With DFT-PBEsol, we obtain for rhombohedral La2CdMoO6 (space group R-3, No. 148) (-3% biaxial (0001) strain at constant perpendicular cell length) (remark: doubtful) a strain energy of 32.29 meV/atom.

Calculations on cubic CsPbF3 (space group Pm-3m) (-1% uniaxial strain along [111]) with DFT-PBE yield a strain energy of 0.288 meV/atom and a uniaxial stress (tension positive) of -0.315 GPa.

With CHGNet 0.3.0 (machine-learned potential), we obtain for InGa2ScN4 (space group P3m1) (-0.5% uniaxial strain along [0001]) a strain energy of 0.194 meV/atom and a uniaxial stress (tension positive) of -0.872 GPa.

With DFT-PBE, we obtain for rhombohedral La2ScAlO6 (space group R-3, No. 148) (uniaxially strained by +1% along [1-100], zero transverse strain) a strain energy of 1.067 meV/atom and a uniaxial stress (tension positive) of 2.890 GPa.

Calculations on monoclinic Ge3Si3N8 (space group C2, No. 5) (biaxial ε∥ = -2%, (010) plane) with DFT-PBEsol yield a strain energy of 7.793 meV/atom and a ⟨σ∥⟩ (tension positive) of -5.830 GPa.

With SevenNet-0 (machine-learned potential), we obtain for trigonal GaAl2N3 (space group P3m1, No. 156) (uniaxially strained by +3% along [0001], zero transverse strain) a strain energy of 11.53 meV/atom and a uniaxial stress (tension positive) of 10.98 GPa.

With Stillinger-Weber (force field), we obtain for zinc-blende CdS (+1.5% biaxial (110) strain at constant perpendicular cell length) a strain energy of 5.159 meV/atom and a ⟨σ∥⟩ (tension positive) of 2.162 GPa.

Calculations on orthorhombic TiTaSi2 (space group Immm, No. 71) (biaxial ε∥ = +1%, (010) plane) with MACE-MPA-0 (machine-learned potential) yield a strain energy of 2.932 meV/atom and a ⟨σ∥⟩ (tension positive) of 2.996 GPa.

Calculations on orthorhombic Cs2MnTe2 (space group Ibam, No. 72) (uniaxially strained by -4.5% along [010]) with MACE-MPA-0 (machine-learned potential) yield a strain energy of 6.266 meV/atom and a uniaxial stress (tension positive) of -1.090 GPa.

Calculations on rhombohedral Ga2Al3PSb4 (space group R3m, No. 160) (biaxial ε∥ = +2%, (0001) plane) with DFT (LDA) yield a strain energy of 8.413 meV/atom and a ⟨σ∥⟩ (tension positive) of 2.426 GPa.

Calculations on orthorhombic Nb2O5 (space group Pmm2, No. 25) (biaxial ε∥ = +1.6%, (010) plane) with PET-OMat-S (machine-learned potential) yield a strain energy of 8.821 meV/atom and a ⟨σ∥⟩ (tension positive) of 6.441 GPa.

With GFN1-xTB (tight binding), we obtain for Ge (space group P43212) (+2.4% uniaxial strain along [110]) a strain energy of 3.609 meV/atom and a uniaxial stress (tension positive) of 2.167 GPa.

Calculations on rhombohedral MgZn4S5 (space group R3m, No. 160) (biaxial ε∥ = +1%, (0001) plane) with DFT-PBE yield a strain energy of 1.495 meV/atom and a ⟨σ∥⟩ (tension positive) of 1.296 GPa.

Calculations on cubic MnSe2 (space group Pa-3, No. 205) (biaxial ε∥ = +2%, (001) plane) with MACE-MPA-0 (machine-learned potential) (remark: not the ground state) yield a strain energy of 5.699 meV/atom and a ⟨σ∥⟩ (tension positive) of 2.268 GPa.

Calculations on trigonal LiGaS2 (space group P-3m1, No. 164) (biaxial ε∥ = -1.5%, (0001) plane) with DFT-PBE yield a strain energy of 4.640 meV/atom and a ⟨σ∥⟩ (tension positive) of -2.819 GPa.

Calculations on monoclinic InGaAsSb (space group Pm, No. 6) (biaxial ε∥ = -3%, (010) plane) with PET-MAD-S 1.6 (machine-learned potential) yield a strain energy of 17.58 meV/atom and a ⟨σ∥⟩ (tension positive) of -3.365 GPa.